{"compound": "one additional F atom incorporated in an amorphous W4N matrix", "system": "multi-cell average, minimum-energy site", "method": "r2SCAN meta-GGA", "remark": "a most stable site has a host atom moved to another place, and a lower one may have been missed; a learned potential made the glass", "nearest-neighbour distance of F [Å]": 2.10, "coordination of F": 3}